Relaxed structures from a DFT study of C on O's site next to Ga on Zr's site in ZrO2 (P21/c)

They can include metastable forms and reference structures, such as a clean host or a free molecule. Learned potentials proposed many of the starting structures, and made any amorphous part.

A periodic cell (CGaO95Zr47, charge +2, net moment 1 μB), relaxed in HSE06:
144
Lattice="-4.2653 -10.3944 -5.2491 4.2653 -10.3944 5.2491 -11.1837 5.1972 5.2491" pbc="T T T"
Zr -3.336 -10.158 -3.716
O -4.934 -9.06 -2.763
O -4.471 -11.723 -2.537
O -4.472 -6.537 -2.524
O -7.753 -9.499 -1.857
O -2.624 -14.731 -1.815
O -2.614 -9.508 -1.825
O -2.63 -4.29 -1.823
Zr -6.046 -10.607 -1.546
Zr -6.073 -5.459 -1.549
Zr -3.816 -13.209 -1.112
Zr -8.962 -8.034 -1.096
Zr -3.819 -8.008 -1.106
O -2.07 -17.413 -0.87
O -7.245 -12.079 -0.786
O -2.094 -12.125 -0.814
O -12.397 -6.92 -0.801
O -7.272 -6.9 -0.774
O -2.104 -6.894 -0.807
O -0.097 -19.494 -0.108
O -5.383 -14.339 -0.124
O -0.186 -14.305 -0.113
O -10.529 -9.137 -0.101
O -5.382 -9.133 -0.133
O -0.253 -9.112 -0.113
O -5.425 -3.965 -0.117
O -10.53 -3.927 -0.111
O -0.251 -3.908 -0.136
O -4.907 -11.661 0.099
O -10.077 -6.465 0.133
O -4.925 -6.465 0.105
O -3.046 -3.457 0.732
O -3.071 -13.892 0.785
O -8.187 -8.713 0.782
O -3.064 -8.662 0.793
O -13.299 -3.453 0.83
O -8.196 -3.526 0.779
Zr -1.331 -17.995 1.074
Zr -6.472 -12.759 1.095
Zr -1.38 -12.797 1.084
Zr -11.635 -7.588 1.105
Zr -6.489 -7.579 1.098
Zr -1.374 -7.532 1.089
Zr -11.603 -2.372 1.121
Zr -6.51 -2.395 1.113
Zr -1.322 -2.368 1.086
Zr -4.26 -15.38 1.532
Zr 0.909 -15.366 1.535
Zr -9.398 -10.162 1.544
Zr -4.245 -10.171 1.507
Zr 0.72 -10.148 1.497
Zr -9.398 -4.987 1.543
Zr -4.253 -4.962 1.513
Zr 0.904 -4.983 1.53
Zr -4.258 0.203 1.52
O -2.545 -16.51 1.801
O -2.545 -11.269 1.81
O -12.824 -6.084 1.824
O -2.546 -6.052 1.819
O -2.539 -0.904 1.805
O -7.697 -11.291 1.863
O -7.726 -6.155 1.912
O -7.694 -0.929 1.875
O -5.828 -14.258 2.507
O -0.711 -14.298 2.495
O -10.971 -9.066 2.523
O -5.808 -9.051 2.507
O -0.699 -9.016 2.494
O -10.957 -3.874 2.525
O -5.822 -3.862 2.505
O -0.676 -3.829 2.484
O -5.834 1.314 2.52
O -5.361 -16.941 2.747
O -0.284 -11.788 2.705
O -5.353 -11.727 2.73
O -5.349 -6.517 2.725
O -10.501 -11.715 2.754
O -10.508 -6.54 2.77
O -0.229 -6.508 2.753
O -10.501 -1.358 2.765
O -5.359 -1.334 2.758
O -8.657 -14.736 3.443
O -3.495 -14.709 3.397
O -3.491 -9.509 3.416
O -8.604 -9.428 3.449
O -8.622 -4.27 3.418
O -3.489 -4.28 3.395
O -8.629 0.864 3.444
C 2.184 -10.862 3.619
O 1.28 -9.889 3.587
Zr -6.926 -15.816 3.739
Zr -12.077 -10.612 3.719
Zr -6.905 -10.604 3.702
Zr -1.811 -10.631 3.735
Zr -12.095 -5.419 3.71
Zr -6.92 -5.397 3.731
Zr -1.793 -5.391 3.716
Zr -12.093 -0.211 3.723
Zr -6.922 -0.238 3.76
Zr 0.316 -13.282 4.124
Zr -4.698 -13.227 4.145
Zr -4.646 -7.99 4.12
Zr -4.681 -2.798 4.149
Zr -9.767 -13.149 4.169
Zr -9.829 -7.979 4.19
Zr 0.394 -7.962 4.209
Zr -9.84 -2.827 4.168
Zr -9.828 2.359 4.15
O 1.919 -11.944 4.347
O -2.957 -6.903 4.448
O -8.09 -12.069 4.473
O -3.001 -12.107 4.457
O -8.142 -1.737 4.511
O -8.2 -6.728 4.687
O -6.272 -9.092 5.138
O -1.148 -9.138 5.147
O -6.244 -3.928 5.133
O -5.753 -6.465 5.321
O -10.942 3.932 5.321
O -0.702 -11.682 5.373
O -10.963 -11.631 5.36
O -5.774 -11.633 5.367
O -0.636 -6.492 5.363
O -10.978 -6.433 5.384
O -10.954 -1.257 5.378
O -5.805 -1.265 5.391
O -3.947 -8.688 6.047
O 1.204 -8.687 6.031
O -3.907 -3.481 6.034
O -9.095 1.705 6.043
O -9.075 -8.577 6.139
O -9.069 -3.626 6.156
Zr -7.235 -7.693 6.287
Zr -2.228 -7.602 6.37
Zr -7.365 -2.391 6.375
Zr -5.072 -4.972 6.73
Zr -5.091 -10.209 6.799
O -8.546 -11.24 7.067
O -3.401 -6.086 7.073
O -8.571 -0.901 7.082
O -6.668 -9.091 7.764
O -6.626 -3.849 7.755
O -6.267 -6.542 7.887
Ga -7.149 -5.245 9.014

A periodic cell (CGaO95Zr47, charge +1), relaxed in HSE06:
144
Lattice="-4.2653 -10.3944 -5.2491 4.2653 -10.3944 5.2491 -11.1837 5.1972 5.2491" pbc="T T T"
Zr -3.335 -10.161 -3.713
O -4.937 -9.061 -2.758
O -4.48 -11.72 -2.541
O -4.478 -6.542 -2.519
O -2.628 -14.725 -1.818
O -7.759 -9.501 -1.848
O -2.617 -9.509 -1.822
O -2.642 -4.329 -1.82
Zr -6.049 -10.607 -1.547
Zr -6.067 -5.445 -1.544
Zr -3.825 -13.208 -1.121
Zr -8.962 -8.032 -1.094
Zr -3.818 -8.01 -1.101
O -2.069 -17.404 -0.862
O -7.25 -12.08 -0.789
O -2.106 -12.115 -0.81
O -12.393 -6.915 -0.798
O -7.272 -6.892 -0.773
O -2.099 -6.91 -0.807
O -0.106 -19.493 -0.102
O -5.388 -14.338 -0.133
O -0.2 -14.315 -0.115
O -10.531 -9.134 -0.102
O -5.391 -9.131 -0.13
O -0.246 -9.114 -0.124
O -5.42 -3.961 -0.114
O -10.527 -3.923 -0.114
O -0.247 -3.91 -0.141
O -4.918 -11.659 0.099
O -10.075 -6.462 0.139
O -4.925 -6.465 0.11
O -3.047 -3.458 0.736
O -3.077 -13.896 0.775
O -8.191 -8.708 0.785
O -3.069 -8.669 0.796
O -13.298 -3.459 0.827
O -8.196 -3.527 0.779
Zr -1.34 -2.344 1.046
Zr -1.336 -17.994 1.079
Zr -6.479 -12.758 1.096
Zr -1.391 -12.789 1.091
Zr -11.64 -7.581 1.11
Zr -6.493 -7.574 1.1
Zr -1.354 -7.564 1.09
Zr -11.604 -2.371 1.122
Zr -6.506 -2.393 1.112
Zr -4.259 -15.382 1.521
Zr 0.905 -15.373 1.533
Zr -9.405 -10.16 1.546
Zr -4.259 -10.169 1.512
Zr -9.4 -4.983 1.546
Zr -4.244 -4.963 1.512
Zr 0.894 -4.975 1.526
Zr -4.263 0.207 1.517
Zr 0.798 -10.2 1.589
O -2.541 -16.499 1.803
O -2.583 -11.283 1.817
O -12.822 -6.081 1.831
O -2.54 -6.065 1.815
O -2.546 -0.894 1.802
O -7.702 -11.286 1.863
O -7.729 -6.153 1.915
O -7.698 -0.923 1.873
O -5.823 -14.257 2.501
O -0.705 -14.297 2.487
O -10.975 -9.057 2.523
O -5.825 -9.046 2.514
O -0.715 -9.035 2.498
O -10.956 -3.874 2.521
O -5.822 -3.864 2.508
O -0.679 -3.829 2.473
O -5.836 1.319 2.519
O -5.356 -16.939 2.748
O -0.341 -11.787 2.73
O -5.367 -11.724 2.736
O -5.355 -6.516 2.731
O -0.219 -6.524 2.749
O -10.504 -11.705 2.76
O -10.509 -6.533 2.782
O -10.503 -1.356 2.767
O -5.363 -1.334 2.76
O -8.636 -14.72 3.441
O -3.493 -14.701 3.394
C 2.195 -10.946 3.367
O -3.51 -9.502 3.419
O -8.614 -9.427 3.448
O -8.62 -4.269 3.418
O -3.487 -4.285 3.394
O -8.634 0.872 3.442
O 1.329 -9.846 3.584
Zr -6.923 -15.815 3.737
Zr -12.084 -10.613 3.722
Zr -6.916 -10.595 3.713
Zr -1.821 -10.624 3.736
Zr -12.088 -5.412 3.736
Zr -6.924 -5.398 3.737
Zr -1.784 -5.403 3.708
Zr -12.095 -0.219 3.727
Zr -6.928 -0.238 3.759
Zr 0.348 -13.264 4.111
Zr -4.698 -13.224 4.144
Zr -4.663 -7.988 4.133
Zr -4.683 -2.803 4.149
Zr -9.834 2.371 4.148
Zr -9.775 -13.155 4.169
Zr -9.843 -7.978 4.201
Zr 0.417 -8.008 4.188
Zr -9.846 -2.837 4.183
O 1.954 -12.003 4.294
O -8.097 -12.066 4.475
O -3.013 -12.1 4.468
O -2.968 -6.898 4.451
O -8.142 -1.73 4.509
O -8.209 -6.728 4.688
O -1.148 -9.137 5.147
O -6.246 -3.927 5.135
O -6.289 -9.077 5.154
O -5.77 -6.459 5.333
O -10.938 3.938 5.326
O -0.705 -11.675 5.38
O -10.962 -11.637 5.364
O -5.78 -11.626 5.37
O -10.986 -6.458 5.408
O -0.638 -6.491 5.358
O -10.955 -1.255 5.378
O -5.804 -1.263 5.391
O -3.945 -8.687 6.047
O -3.908 -3.481 6.032
O -9.096 1.712 6.044
O 1.191 -8.67 6.054
O -9.079 -8.602 6.131
O -9.067 -3.597 6.153
Zr -7.27 -7.657 6.323
Zr -2.222 -7.595 6.363
Zr -7.373 -2.388 6.377
Zr -5.079 -4.971 6.744
Zr -5.101 -10.197 6.802
O -8.548 -11.251 7.068
O -3.396 -6.083 7.074
O -8.571 -0.89 7.082
O -6.681 -9.082 7.768
O -6.61 -3.835 7.76
O -6.229 -6.539 7.897
Ga -7.213 -5.243 9.022

A periodic cell (CGaO95Zr47, charge -3), relaxed in HSE06:
144
Lattice="-4.2653 -10.3944 -5.2491 4.2653 -10.3944 5.2491 -11.1837 5.1972 5.2491" pbc="T T T"
Zr -3.412 -10.207 -3.777
O -4.946 -9.067 -2.661
O -4.445 -6.542 -2.514
O -4.518 -11.725 -2.444
O -2.598 -14.667 -1.853
O -7.774 -9.504 -1.82
O -2.587 -9.487 -1.833
O -2.612 -4.313 -1.827
Zr -6.035 -5.437 -1.567
Zr -6.055 -10.608 -1.505
Zr -3.814 -13.214 -1.1
Zr -8.956 -8.016 -1.091
Zr -3.808 -8.033 -1.111
O -2.167 -17.249 -0.785
O -7.261 -12.09 -0.772
O -2.105 -12.091 -0.784
O -12.362 -6.929 -0.805
O -7.247 -6.902 -0.782
O -2.098 -6.908 -0.796
C -0.303 -19.685 -0.171
O -5.378 -14.319 -0.133
O -0.231 -14.32 -0.125
O -10.505 -9.146 -0.124
O -5.392 -9.132 -0.088
O -0.225 -9.131 -0.133
O -0.236 -3.99 -0.117
O -10.509 -3.942 -0.122
O -5.361 -3.923 -0.145
O -10.052 -6.47 0.133
O -4.92 -6.461 0.109
O -4.933 -11.658 0.15
O -3.048 -13.883 0.789
O -8.192 -8.694 0.803
O -3.065 -8.693 0.794
O -13.31 -3.526 0.799
O -8.185 -3.501 0.788
O -3.037 -3.497 0.773
Zr -1.273 -18.113 1.017
Zr -6.506 -12.788 1.107
Zr -1.339 -12.773 1.099
Zr -11.644 -7.589 1.096
Zr -6.487 -7.576 1.099
Zr -1.352 -7.576 1.09
Zr -11.673 -2.384 1.079
Zr -6.485 -2.375 1.084
Zr -1.311 -2.35 1.098
Zr -4.216 -15.392 1.537
Zr 0.889 -15.385 1.516
Zr -9.41 -10.181 1.545
Zr -4.264 -10.175 1.542
Zr 0.902 -10.165 1.523
Zr -9.404 -4.98 1.529
Zr -4.25 -4.964 1.491
Zr 0.911 -4.97 1.511
Zr -4.25 0.226 1.527
O -2.54 -16.471 1.842
O -2.555 -11.295 1.835
O -12.789 -6.11 1.833
O -7.698 -6.105 1.845
O -2.552 -6.088 1.82
O -7.692 -0.888 1.812
O -7.7 -11.297 1.852
O -2.565 -0.896 1.862
O -5.798 -14.255 2.505
O -0.663 -14.257 2.49
O -5.826 -9.051 2.518
O -0.741 -9.059 2.464
O -10.961 -9.048 2.511
O -10.955 -3.864 2.502
O -5.814 -3.865 2.469
O -0.664 -3.864 2.503
O -5.831 1.337 2.502
O -10.531 -11.679 2.741
O -0.221 -11.733 2.74
O -5.361 -6.53 2.733
O -0.241 -6.524 2.742
O -10.515 -1.335 2.747
O -5.377 -1.337 2.741
O -5.34 -16.935 2.754
O -5.371 -11.727 2.762
O -10.476 -6.525 2.766
O -8.589 -14.709 3.394
O -3.478 -14.69 3.425
O -8.629 -9.474 3.429
O -3.506 -9.51 3.425
O 1.476 -9.494 3.414
O -8.626 -4.287 3.401
O -3.488 -4.287 3.384
O -8.648 0.894 3.393
Zr -6.932 -15.819 3.718
Zr -12.088 -10.634 3.732
Zr -1.778 -10.607 3.715
Zr -12.093 -5.416 3.703
Zr -6.929 -5.417 3.719
Zr -1.797 -5.404 3.715
Zr -12.077 -0.224 3.726
Zr -6.952 -0.207 3.711
Zr -6.949 -10.633 3.755
Ga 3.046 -10.467 3.829
Zr -9.919 -13.316 4.145
Zr 0.508 -13.194 4.149
Zr -9.843 -2.82 4.145
Zr -4.692 -2.821 4.144
Zr -9.883 2.43 4.148
Zr -4.692 -13.215 4.152
Zr -9.833 -8.005 4.173
Zr -4.713 -8.016 4.158
Zr 0.417 -7.98 4.161
O -2.978 -12.099 4.449
O -2.997 -6.899 4.44
O -8.137 -1.696 4.438
O -8.13 -12.081 4.484
O 2.204 -12.075 4.486
O -8.159 -6.847 4.522
O -6.272 -9.131 5.147
O -1.154 -9.125 5.118
O -6.253 -3.933 5.064
O -5.811 -6.461 5.339
O -5.783 -11.664 5.378
O -10.952 -11.646 5.353
O -0.651 -11.646 5.365
O -10.959 -6.461 5.381
O -0.691 -6.442 5.373
O -10.946 -1.29 5.373
O -5.797 -1.264 5.366
O -10.779 3.663 5.573
O -3.942 -8.683 6.035
O -9.074 -3.502 6.026
O -3.912 -3.517 6.005
O -9.004 1.606 6.008
O -9.101 -8.655 6.08
O 1.144 -8.654 6.061
Zr -2.233 -7.572 6.349
Zr -7.357 -2.367 6.342
Zr -7.379 -7.51 6.426
Zr -5.151 -10.162 6.782
Zr -5.157 -4.998 6.794
O -8.58 -11.284 7.081
O -3.379 -6.079 7.064
O -8.604 -0.933 7.105
O -8.535 -6.017 7.204
O -6.579 -3.762 7.609
O -6.744 -9.072 7.763
O -6.107 -6.592 7.925

A periodic cell (CGaO95Zr47, charge +2, net moment 1 μB), relaxed in DD-r2SCAN (20.6% exact exchange):
144
Lattice="-4.2734 -10.3983 -5.2344 4.2734 -10.3983 5.2344 -11.1317 5.1992 5.2344" pbc="T T T"
Zr -3.344 -10.165 -3.706
O -4.94 -9.058 -2.75
O -4.464 -11.727 -2.538
O -4.462 -6.539 -2.524
O -2.645 -14.762 -1.786
O -7.756 -9.522 -1.833
O -2.635 -9.536 -1.796
O -2.647 -4.314 -1.798
Zr -6.036 -10.603 -1.542
Zr -6.062 -5.453 -1.546
Zr -3.814 -13.206 -1.11
Zr -8.945 -8.029 -1.093
Zr -3.814 -8.003 -1.103
O -2.05 -17.444 -0.891
O -2.074 -12.155 -0.836
O -7.212 -12.104 -0.803
O -12.347 -6.947 -0.82
O -7.238 -6.924 -0.793
O -2.082 -6.921 -0.826
O -0.108 -19.505 -0.104
O -5.379 -14.344 -0.118
O -0.196 -14.311 -0.106
O -10.509 -9.14 -0.094
O -5.375 -9.136 -0.127
O -0.259 -9.116 -0.103
O -5.419 -3.967 -0.111
O -10.511 -3.928 -0.104
O -0.259 -3.907 -0.132
O -4.888 -11.66 0.092
O -10.042 -6.464 0.126
O -4.905 -6.462 0.099
O -3.051 -3.438 0.748
O -3.082 -13.866 0.805
O -8.178 -8.693 0.798
O -3.072 -8.636 0.814
O -8.188 -3.503 0.793
O -13.283 -3.422 0.853
Zr -1.323 -18.007 1.069
Zr -6.45 -12.766 1.093
Zr -1.374 -12.805 1.082
Zr -11.598 -7.593 1.103
Zr -6.466 -7.586 1.094
Zr -1.366 -7.539 1.087
Zr -11.567 -2.376 1.118
Zr -6.488 -2.398 1.11
Zr -1.318 -2.367 1.08
Zr -4.245 -15.389 1.525
Zr 0.91 -15.375 1.53
Zr -9.368 -10.168 1.54
Zr -4.23 -10.178 1.502
Zr 0.724 -10.158 1.499
Zr -9.37 -4.991 1.538
Zr -4.238 -4.968 1.509
Zr 0.903 -4.986 1.525
Zr -4.243 0.201 1.514
O -2.515 -16.49 1.772
O -7.653 -11.268 1.839
O -2.509 -11.241 1.78
O -12.762 -6.056 1.797
O -2.514 -6.027 1.792
O -7.65 -0.902 1.848
O -2.513 -0.879 1.782
O -7.685 -6.136 1.889
O -5.812 -14.259 2.507
O -0.709 -14.299 2.493
O -10.94 -9.065 2.523
O -5.791 -9.049 2.506
O -0.691 -9.021 2.494
O -10.927 -3.871 2.525
O -5.804 -3.859 2.504
O -0.674 -3.827 2.483
O -5.818 1.319 2.518
O -5.33 -16.946 2.732
O -0.268 -11.794 2.693
O -10.455 -11.718 2.741
O -5.32 -11.731 2.716
O -5.319 -6.519 2.713
O -0.212 -6.514 2.738
O -5.329 -1.334 2.745
O -10.463 -6.542 2.757
O -10.456 -1.357 2.75
O -3.492 -14.736 3.405
O -3.489 -9.537 3.429
O -8.6 -4.286 3.421
O -3.486 -4.305 3.408
O -8.644 -14.769 3.461
O -8.582 -9.448 3.46
O -8.613 0.843 3.455
C 2.199 -10.869 3.606
O 1.279 -9.909 3.597
Zr -6.893 -15.814 3.729
Zr -12.031 -10.609 3.709
Zr -6.871 -10.601 3.694
Zr -1.79 -10.627 3.726
Zr -12.048 -5.413 3.702
Zr -6.887 -5.391 3.721
Zr -1.773 -5.387 3.706
Zr -12.044 -0.203 3.713
Zr -6.89 -0.23 3.75
Zr 0.327 -13.281 4.114
Zr -4.672 -13.225 4.132
Zr -4.621 -7.988 4.109
Zr -4.655 -2.791 4.139
Zr -9.787 2.369 4.137
Zr -9.729 -13.146 4.156
Zr -9.791 -7.974 4.179
Zr 0.413 -7.964 4.191
Zr -9.8 -2.82 4.156
O 1.949 -11.968 4.317
O -8.032 -12.1 4.437
O -2.957 -12.135 4.421
O -2.917 -6.927 4.414
O -8.089 -1.755 4.483
O -8.155 -6.739 4.663
O -6.245 -9.094 5.13
O -1.132 -9.141 5.136
O -6.216 -3.929 5.125
O -10.905 -11.633 5.338
O -5.731 -11.633 5.345
O -5.716 -6.462 5.306
O -0.609 -6.489 5.341
O -10.885 3.943 5.296
O -0.674 -11.683 5.353
O -10.925 -6.431 5.363
O -10.896 -1.253 5.357
O -5.762 -1.262 5.371
O 1.207 -8.667 6.031
O -3.894 -3.454 6.042
O -9.067 1.736 6.049
O -3.932 -8.664 6.051
O -9.048 -8.552 6.146
O -9.029 -3.613 6.155
Zr -7.2 -7.691 6.279
Zr -2.198 -7.606 6.352
Zr -7.319 -2.395 6.359
Zr -5.036 -4.975 6.711
Zr -5.056 -10.213 6.778
O -8.477 -11.214 7.025
O -3.348 -6.06 7.032
O -8.506 -0.876 7.042
O -6.628 -9.086 7.749
O -6.586 -3.847 7.741
O -6.22 -6.537 7.867
Ga -7.09 -5.239 8.995

A periodic cell (CGaO95Zr47, charge +1), relaxed in DD-r2SCAN (20.6% exact exchange):
144
Lattice="-4.2734 -10.3983 -5.2344 4.2734 -10.3983 5.2344 -11.1317 5.1992 5.2344" pbc="T T T"
Zr -3.341 -10.168 -3.703
O -4.939 -9.061 -2.745
O -4.469 -11.726 -2.542
O -4.466 -6.546 -2.519
O -2.647 -14.757 -1.79
O -7.758 -9.524 -1.828
O -2.635 -9.539 -1.793
O -2.658 -4.354 -1.794
Zr -6.035 -10.605 -1.543
Zr -6.054 -5.441 -1.542
Zr -3.82 -13.207 -1.119
Zr -8.942 -8.029 -1.093
Zr -3.81 -8.007 -1.099
O -2.046 -17.437 -0.884
O -7.215 -12.105 -0.805
O -2.083 -12.147 -0.832
O -12.34 -6.942 -0.817
O -7.236 -6.917 -0.792
O -2.076 -6.938 -0.827
O -0.113 -19.504 -0.098
O -5.381 -14.344 -0.126
O -0.207 -14.322 -0.109
O -10.508 -9.138 -0.096
O -5.381 -9.136 -0.124
O -0.248 -9.119 -0.116
O -5.412 -3.964 -0.109
O -10.505 -3.926 -0.107
O -0.252 -3.911 -0.136
O -4.895 -11.66 0.092
O -10.037 -6.462 0.131
O -4.902 -6.464 0.104
O -3.085 -13.873 0.794
O -8.178 -8.69 0.798
O -3.074 -8.645 0.815
O -8.184 -3.506 0.793
O -13.278 -3.43 0.849
O -3.049 -3.439 0.751
Zr -1.331 -2.347 1.04
Zr -1.325 -18.007 1.073
Zr -6.454 -12.767 1.093
Zr -1.381 -12.799 1.087
Zr -11.6 -7.587 1.108
Zr -6.468 -7.581 1.096
Zr -1.344 -7.572 1.088
Zr -11.565 -2.375 1.119
Zr -6.482 -2.397 1.108
Zr -4.242 -15.393 1.515
Zr 0.908 -15.384 1.529
Zr -9.371 -10.168 1.541
Zr -4.241 -10.176 1.507
Zr -9.369 -4.988 1.541
Zr -4.226 -4.969 1.508
Zr 0.897 -4.981 1.521
Zr -4.245 0.203 1.51
Zr 0.806 -10.21 1.584
O -2.509 -16.482 1.774
O -7.655 -11.266 1.84
O -2.546 -11.257 1.787
O -12.758 -6.055 1.803
O -2.506 -6.043 1.788
O -7.653 -0.899 1.846
O -2.517 -0.872 1.779
O -7.686 -6.136 1.892
O -5.805 -14.259 2.5
O -0.7 -14.3 2.486
O -10.941 -9.058 2.523
O -5.804 -9.045 2.512
O -0.704 -9.039 2.498
O -10.923 -3.871 2.52
O -5.801 -3.861 2.506
O -0.674 -3.829 2.472
O -5.816 1.323 2.516
O -5.322 -16.946 2.733
O -0.322 -11.796 2.717
O -10.455 -11.71 2.747
O -5.331 -11.729 2.722
O -5.322 -6.519 2.72
O -0.199 -6.532 2.734
O -5.33 -1.335 2.745
O -10.461 -6.536 2.768
O -10.455 -1.355 2.752
C 2.219 -10.955 3.35
O -3.487 -14.729 3.402
O -3.504 -9.53 3.431
O -8.594 -4.285 3.421
O -3.48 -4.309 3.406
O -8.618 -14.752 3.457
O -8.588 -9.448 3.457
O -8.614 0.851 3.452
O 1.333 -9.871 3.585
Zr -6.887 -15.814 3.727
Zr -12.035 -10.611 3.711
Zr -6.879 -10.591 3.705
Zr -1.797 -10.621 3.725
Zr -12.038 -5.408 3.727
Zr -6.888 -5.393 3.726
Zr -1.762 -5.4 3.697
Zr -12.044 -0.212 3.717
Zr -6.893 -0.231 3.747
Zr 0.361 -13.263 4.101
Zr -4.669 -13.223 4.13
Zr -4.636 -7.987 4.123
Zr -4.654 -2.798 4.138
Zr -9.789 2.38 4.135
Zr -9.733 -13.154 4.156
Zr -9.802 -7.976 4.189
Zr 0.438 -8.01 4.17
Zr -9.802 -2.83 4.169
O 1.99 -12.032 4.263
O -8.037 -12.096 4.44
O -2.967 -12.128 4.432
O -2.927 -6.922 4.418
O -8.086 -1.748 4.48
O -8.162 -6.74 4.664
O -6.261 -9.079 5.146
O -1.129 -9.142 5.136
O -6.214 -3.929 5.127
O -10.902 -11.64 5.342
O -5.734 -11.626 5.348
O -5.731 -6.457 5.318
O -0.607 -6.49 5.335
O -10.878 3.948 5.301
O -0.673 -11.678 5.358
O -10.93 -6.457 5.385
O -10.895 -1.253 5.358
O -5.758 -1.26 5.37
O 1.198 -8.654 6.05
O -3.891 -3.456 6.038
O -9.064 1.74 6.05
O -3.926 -8.666 6.051
O -9.049 -8.581 6.136
O -9.026 -3.583 6.149
Zr -7.235 -7.653 6.318
Zr -2.189 -7.6 6.344
Zr -7.324 -2.393 6.36
Zr -5.039 -4.976 6.726
Zr -5.065 -10.202 6.781
O -8.476 -11.227 7.026
O -3.341 -6.059 7.034
O -8.502 -0.866 7.042
O -6.568 -3.835 7.746
O -6.639 -9.077 7.753
O -6.177 -6.535 7.879
Ga -7.15 -5.238 9.005

A periodic cell (CGaO95Zr47, charge -3), relaxed in DD-r2SCAN (20.6% exact exchange):
144
Lattice="-4.2734 -10.3983 -5.2344 4.2734 -10.3983 5.2344 -11.1317 5.1992 5.2344" pbc="T T T"
Zr -3.42 -10.216 -3.765
O -4.952 -9.068 -2.647
O -4.436 -6.547 -2.51
O -4.511 -11.73 -2.441
O -2.615 -14.694 -1.827
O -7.777 -9.531 -1.794
O -2.605 -9.514 -1.804
O -2.627 -4.335 -1.801
Zr -6.023 -5.433 -1.56
Zr -6.044 -10.608 -1.497
Zr -3.811 -13.213 -1.094
Zr -8.937 -8.015 -1.087
Zr -3.805 -8.031 -1.106
O -2.153 -17.276 -0.8
O -7.229 -12.118 -0.786
O -2.087 -12.118 -0.799
O -12.316 -6.953 -0.82
O -7.214 -6.928 -0.798
O -2.08 -6.933 -0.812
C -0.31 -19.7 -0.167
O -5.371 -14.328 -0.124
O -0.238 -14.327 -0.117
O -10.483 -9.152 -0.116
O -5.385 -9.138 -0.08
O -0.234 -9.136 -0.125
O -0.244 -3.992 -0.108
O -10.488 -3.945 -0.114
O -5.353 -3.926 -0.139
O -4.912 -11.662 0.146
O -10.017 -6.47 0.127
O -4.9 -6.461 0.105
O -3.055 -13.864 0.809
O -8.182 -8.676 0.821
O -3.071 -8.672 0.815
O -13.288 -3.504 0.821
O -8.175 -3.481 0.805
O -3.041 -3.475 0.787
Zr -1.27 -18.124 1.019
Zr -6.483 -12.799 1.106
Zr -1.33 -12.783 1.099
Zr -11.606 -7.596 1.095
Zr -6.464 -7.584 1.098
Zr -1.343 -7.584 1.088
Zr -11.635 -2.39 1.078
Zr -6.461 -2.382 1.082
Zr -1.302 -2.353 1.095
Zr -4.2 -15.403 1.532
Zr 0.89 -15.397 1.512
Zr -9.379 -10.19 1.542
Zr -4.248 -10.184 1.539
Zr 0.906 -10.174 1.523
Zr -9.374 -4.986 1.525
Zr -4.233 -4.97 1.487
Zr 0.91 -4.978 1.509
Zr -4.235 0.221 1.524
O -2.507 -16.454 1.817
O -7.657 -11.28 1.83
O -2.525 -11.276 1.812
O -12.732 -6.091 1.81
O -7.654 -6.086 1.822
O -2.521 -6.067 1.796
O -7.647 -0.867 1.788
O -2.54 -0.879 1.843
O -5.779 -14.259 2.505
O -0.658 -14.26 2.491
O -10.929 -9.051 2.512
O -5.808 -9.053 2.519
O -0.733 -9.059 2.467
O -10.922 -3.864 2.502
O -5.795 -3.865 2.469
O -0.661 -3.862 2.503
O -5.813 1.339 2.502
O -5.309 -16.943 2.74
O -10.485 -11.688 2.73
O -5.339 -11.734 2.75
O -0.205 -11.74 2.728
O -5.328 -6.534 2.722
O -0.223 -6.529 2.73
O -10.469 -1.338 2.735
O -5.345 -1.34 2.728
O -10.43 -6.531 2.753
O -8.563 -14.729 3.401
O -3.472 -14.721 3.436
O -8.608 -9.498 3.44
O -3.5 -9.536 3.437
O 1.472 -9.525 3.427
O -8.605 -4.31 3.411
O -3.481 -4.31 3.393
O -8.625 0.872 3.402
Zr -6.897 -15.821 3.708
Zr -12.039 -10.633 3.724
Zr -6.915 -10.633 3.746
Zr -1.759 -10.606 3.707
Zr -12.044 -5.413 3.695
Zr -6.894 -5.414 3.71
Zr -1.776 -5.402 3.706
Zr -12.029 -0.22 3.718
Zr -6.917 -0.203 3.703
Ga 3.054 -10.473 3.813
Zr -9.88 -13.319 4.134
Zr -4.664 -13.216 4.141
Zr 0.523 -13.192 4.137
Zr -4.686 -8.014 4.148
Zr 0.431 -7.982 4.149
Zr -9.802 -2.816 4.134
Zr -4.665 -2.818 4.133
Zr -9.838 2.431 4.137
Zr -9.792 -8.003 4.162
O -2.937 -12.127 4.417
O -2.957 -6.923 4.41
O -8.082 -1.718 4.408
O -8.076 -12.107 4.455
O 2.235 -12.091 4.453
O -8.105 -6.87 4.495
O -6.245 -9.135 5.141
O -1.139 -9.131 5.112
O -6.224 -3.936 5.058
O -10.897 -11.649 5.335
O -0.622 -11.649 5.345
O -5.769 -6.461 5.324
O -5.754 -1.263 5.347
O -5.74 -11.665 5.358
O -10.901 -6.46 5.362
O -0.663 -6.444 5.353
O -10.888 -1.288 5.353
O -10.721 3.665 5.555
O -3.924 -8.664 6.038
O -9.041 -3.484 6.027
O -3.894 -3.499 6.007
O -8.967 1.622 6.009
O -9.069 -8.637 6.084
O 1.145 -8.635 6.067
Zr -2.203 -7.579 6.333
Zr -7.312 -2.374 6.325
Zr -7.334 -7.519 6.411
Zr -5.112 -10.172 6.764
Zr -5.121 -5.004 6.778
O -8.512 -11.265 7.043
O -3.332 -6.061 7.028
O -8.539 -0.914 7.07
O -8.47 -5.999 7.173
O -6.544 -3.767 7.596
O -6.7 -9.073 7.749
O -6.062 -6.592 7.908
